Simulation summary

At the r²SCAN-D4//ωB97X-D3(BJ) level, the reaction of In(CH3)3 with N2H4 to form In(NH2NH)(CH3)2 and CH4 in the gas phase (remark: the same calculation in ωB97M-V missed its lab check on activation energies) shows an activation enthalpy at 298 K (from separated reactants, singlet path) of 46.9 kJ/mol. At the PBEsol on r²SCAN geometries level, the intrinsic stacking fault on (111) in Si (Fd-3m) (under 2% tensile biaxial strain in the plane) (remark: not checked against measurements) shows a fault energy of 60.2 mJ/m². At the RPBE on rescaled rev-vdW-DF2 geometries level, Co/Si-terminated CoSi(100) with one Si atom 0.6 Å below the surface replaced by C (optimized geometry has C off its nominal site) (remark: the same calculation in rev-vdW-DF2 missed its lab check on pure metals; the clean slab may be magnetic) shows a substitution energy (C taken from gaseous CH4 minus 2 H2, Si returned to solid Si) of 4.32 eV. At the ωB97X-D3(BJ) level, gaseous LuOCl (name: chlorooxolutetium) shows a zero-point energy of 0.083 eV. According to transition-state theory on HSE06-D3(BJ)//r²SCAN+rVV10, 1,2-ethanedithiol adsorbed on amorphous HfO2 with 6.7 OH per nm² (1.19 nm² cell, gas at 10 Pa) (remark: not checked against measurements; one patch of a glass that a learned potential made) has a log10 of the equilibrium fractional coverage by the intact molecule, ignoring reactions (250 °C) of -0.8. At the HSE06 on r²SCAN geometries level, an H atom (of a hydroxyl; nearest O at 0.964 and 2.50 Å; its O has In at 2.15 Å (which has 6 O), In at 2.19 Å (6 O), In at 2.48 Å (6 O)) at interstitial H (charge +1; as a hydroxyl; nearest metals In at 2.6 Å, Zn at 2.7 Å, In at 2.8 Å, Ga at 3.0 Å and In at 3.1 Å) in amorphous InGaZnO4 of low density (5.53 g/cm³) (remark: such values missed their lab check, which had only other elements; a learned potential made the glass) shows a quadrupole coupling C_Q of ²H of 0.310 MHz and a field-gradient asymmetry η of 0.03. According to ωB97M-V/SMD//B3LYP-D4, hydrolytic cleavage of the silicon–oxygen bond of the SiO2 model compound SiF3-OSiF3 by H2O in an aqueous medium (+3 explicit H2O, pure H2O, associative) (remark: this method missed its lab check; in ωB97M-V/SMD it lies below a neighboring minimum, so is no barrier from that side) has a Gibbs energy of the second transition state relative to the separated reactants (H transfer, 25 °C) of -9.3 kJ/mol. According to r²SCAN on r²SCAN+rVV10 geometries, 2H-WS2 (P63/mmc) with 6.25% of the S atoms replaced by Br (2.3×10²¹ cm⁻³) (layered bulk, ordered array of neutral dopants, undoped r2SCAN+rVV10 cell) (remark: not checked against measurements) has a change from spin-orbit coupling in the Fermi level's depth in the band (undoped host with as many electrons in rigid bands) of -0.013 eV. At the DFT (r2SCAN) level, an iridium substitutional on indium (Ir_In) in cubic diindium trioxide (charge state 0, at the In site with 6 O neighbors at 2.18 Å) (remark: such values missed their lab check) shows an initial-state O 1s binding-energy shift from the perfect crystal (mean over 6 atoms 2.1 Å from the defect's centre) of 0.25 eV. At the rev-vdW-DF2 level, SiCl2/PtSi(011), Si-terminated, axes b < a < c shows a shortest bond from adsorbate Si to surface Si of 2.45 Å, a shortest bond from adsorbate Si to surface Pt of 2.46 Å and a longest Cl-Si bond length within the adsorbate of 2.10 Å. According to RPBE, the 1/2[1 -1 1] APB on the (3 1 0) plane of CsCl-type IrAl (remark: not checked against measurements) has an antiphase boundary energy of 1.824 J/m². At the ωB97M-V/SMD//B3LYP-D4 level, the aqueous cleavage of the Si-O bond of Si(OH)-O at a corner of the prism Si6O9, on the edge between its two triangles, whose other corners bear H (a cluster model of SiO2) by HF2⁻ (with 3 extra explicit water molecules and 1 M etchant, via an associative route) (remark: this method missed its lab check; in ωB97M-V/SMD it lies below a neighboring minimum, so is no barrier from that side) shows a Gibbs energy of the third transition state relative to the separated reactants (Si-O breaks and H transfer, 25 °C) of 39.2 kJ/mol. According to HSE06 (partly with r²SCAN force constants) + T-matrix and Boltzmann transport, Ti on Ge's site in diamond-cubic Ge (Fd-3m) (neutral, 1e20 defects/cm³) (remark: the same calculation in r2SCAN missed its lab check; from a small supercell, whose images affect the defect strongly) has a lattice thermal conductivity at 300 K (with only the defect's mass change) of 64.0 W/(m K) and a lattice thermal conductivity at 300 K (with only the defect's force-constant change) of 36.6 W/(m K). At the scalar-relativistic r²SCAN level, a neutral Os atom interacting with a neutral Pb atom in vacuum (lowest state identified, spin-unrestricted SCF) (remark: spin-contaminated, so the true ground state's may differ) shows a net number of unpaired spins (0.45 Å apart) of 2 and a net number of unpaired spins (2.4 Å apart) of 2. According to PBE0-D3(BJ)//ωB97X-D3(BJ), the gas-phase dissociative electron attachment e⁻ + ZnEtI → ZnEt + I⁻ (remark: not checked against measurements) has a thermochemical threshold energy at 0 K of 0.45 eV. At the hybrid DFT (HSE06) level, N on C's site next to interstitial C in C (Fd-3m) (in its lowest form at each charge) shows a change in formation energy at a hydrostatic volume change of -1.5% (charge +1, Fermi level at the valence band top) of 430 meV, a change in formation energy at a hydrostatic volume change of +1.5% (charge +1, Fermi level at the valence band top) of -418 meV, a change in formation energy at -2% biaxial strain in the (001) plane in the most favourable orientation (charge +1, Fermi level at the valence band top) of 457 meV, a change in formation energy at +2% biaxial strain in the (001) plane in the most favourable orientation (charge +1, Fermi level at the valence band top) of -1240 meV, a change in formation energy at -1% strain under uniaxial stress along [110] in the most favourable orientation (charge +1, Fermi level at the valence band top) of 112 meV and a change in formation energy at +1% strain under uniaxial stress along [110] in the most favourable orientation (charge +1, Fermi level at the valence band top) of -310 meV. According to hybrid DFT (HSE06), an adatom of F on free-standing monolayer 1T-ZrS2 (remark: depends on the cell's size; the same atoms are lower as another defect; one charge is never the lowest in HSE06 (negative U); such values missed their lab check) has a transition level above valence band (+1/0) of 0.67 eV, a transition level below conduction band (+1/0) of 1.38 eV and a transition level relative to the vacuum level (+1/0) of -6.44 eV. According to HSE06 ΔSCF, a Si atom (bonded to 4 C at 1.78 to 1.94 Å; 1.8 Å from the defect's centre; 1.3 Å into the 4H-SiC from the interface at the C face (000-1) of 4H-SiC) at a C dangling bond (backed by three Si) (charge -1; 0.8 Å into the 4H-SiC from the interface at the C face (000-1) of 4H-SiC) in a stack of SiO2 on the polar faces of 4H-SiC (model 2) (remark: atoms' shifts narrowly missed their lab check; one small model of the interface; the frozen core made Si's shifts 12% too large in test molecules) has a core-level Si 2p binding-energy shift (relative to the mean line inside the 4H-SiC without the defect) of -1.02 eV. At the r²SCAN+rVV10 level, (benzene)(1,3-cyclohexadiene)ruthenium adsorbed on amorphous SiO2 with 4.1 Si-CH3 per nm² (adsorbed without dissociation, 0.69/nm²) (remark: one small patch, and a learned potential made the glass) shows a net Bader charge on the adsorbate of 0.01 e and a vacuum level shift on adsorption of 0.02 eV. At the transition-state theory on rev-vdW-DF2//r²SCAN+rVV10 level, the reaction RuCp2 → C10H9Ru* + H* (by C-H scission, on the surface's metal atoms; RuCp2 = bis(cyclopentadienyl)ruthenium) at a full inhibitor layer of acetylacetone (enol) (bound by Hacac → C5H7O2* + ½ H2; 3.4 per nm²) on bare TiN(100) (1.78 nm² cell, gas at 10 Pa) (remark: not checked against measurements; from a constrained structure, not a true saddle; with estimated vibrations) shows a log10 of the rate constant of the reaction from the adsorbed state in s⁻¹ (250 °C) of -41.5. At the LAK + Boltzmann transport with a constant mean free path level, orthorhombic zirconium diphosphide (ZrP2) (Pnma, #62) (r²SCAN meta-GGA geometry, axes labelled c, a, b from longest to shortest) (remark: the same calculation in r2SCAN missed its lab check; the mean Hall coefficient's sign depends on the scattering that is assumed; so anisotropic that a polycrystal's value can lie far from the mean) shows an ordinary weak-field Hall coefficient at 295 K (negative if electron-like) (field along a) of 24.4 ×10⁻¹⁰ m³/C, an ordinary weak-field Hall coefficient at 295 K (negative if electron-like) (field along b) of -35.2 ×10⁻¹⁰ m³/C, an ordinary weak-field Hall coefficient at 295 K (negative if electron-like) (field along c) of 2.35 ×10⁻¹⁰ m³/C and an ordinary weak-field Hall coefficient at 295 K (negative if electron-like) (averaged over directions) of -2.82 ×10⁻¹⁰ m³/C. At the rev-vdW-DF2//r²SCAN+rVV10 level, CF2/fluorinated β-Ga2O3(010) (F_t 2.9 nm⁻², F_br 8.7 nm⁻²) (adsorbed without dissociation, 0.73/nm²) (remark: not checked against measurements; the surface is metastable, as it has a lower form; a bond of the surface opens) shows an adsorption energy (negative if bound) of -1.70 eV. At the hybrid DFT (HSE06) level, near-interface Si dangling bond (back bonds: 2 Si, 1 O) in HfSiO4 on Si(001) (0.6 Å into the Si from interface 2, the lower (001) face of Si against HfSiO4, total charge 0, reaction: Si-H → bare Si + H in a nearby bond) (remark: one path at one site in one model; the products have a lower arrangement; this method missed its lab check) shows a reverse barrier of 0.52 eV and a reaction energy (final less initial state) of 2.23 eV. At the r²SCAN+rVV10 level, the reaction WCl5 → WCl4* + Cl* (dissociative adsorption) on bare Ru(0001) facet (1.01 nm² supercell) (remark: not checked against measurements) shows an adsorption energy before reaction (negative if bound) of -5.34 eV and a reaction energy (from the separated reactants to the product, at the best site found) of -5.91 eV.